CCSD(T)//ωB97X-D3(BJ) run on gas-phase dissociation Sn(iPr)(NMe2) → Sn(NMe2) + iPr (remark: not checked against measurements) finished: ΔE_diss(0 K) = 2.15 eV
PBEsol on r2SCAN geometries run on TiAl3 (titanium trialuminide) (space group I4/mmm), vacancy-mediated migration of vanadium, starting from V on Al's site and a vacancy of Al, whose lowest pair has V moved to Ti's site, rich limits set by the pure elements or spontaneous vacancies, ignoring other compounds (remark: the same calculation in r2SCAN missed its lab check; a lower, disordered structure isn't counted; an upper bound; diffusion in real samples may be far faster) finished: diffusion activation energy at the equilibrium vacancy concentration under Ti-rich conditions = 2.95 eV, diffusion activation energy at the equilibrium vacancy concentration under Al-rich conditions = 3.49 eV
r2SCAN+rVV10 run on hydroxylated monoclinic HfO2(-111), with 2.3 terminal OH and 2.3 bridging OH per nm², reaction O-H* + Si3H8 → O-SiH2(SiH3)* + SiH4 (first ligand exchange), 1.31 nm² cell finished: net charge on the reacting H atom from Hirshfeld population analysis of the transition state = 0.09 e, highest occupied level of the slab relative to the vacuum level after the reaction and removal of any gaseous product = -6.88 eV, slab LUMO energy relative to vacuum after the reaction step (any gaseous product removed) = -2.06 eV, change in outward dipole moment per cell from the pre-reaction to the post-reaction surface (any gaseous product removed) = 0.09 e Å
r2SCAN+rVV10 on r2SCAN geometries run on initially clean Al(111) surface with Cl at a coverage of 14.5 × 10¹⁴ cm⁻², recoil ejection of AlCl from the surface, kick along the outward normal to the group fragment of 1 Al and 1 Cl as a whole with ligands that it shared with its neighbours, which has 8 Al-Al and 1 Cl-Al bonds to the surface and whose Al lies 5.68 Å below the highest atom, 0.83 nm² cell at 0 K (remark: the same calculation in r2SCAN missed its lab check on differences between elements' cohesive energies) finished: frozen-atom removal energy (to take neutral fragment of 1 Al and 1 Cl far away with every atom frozen) = 5.32 eV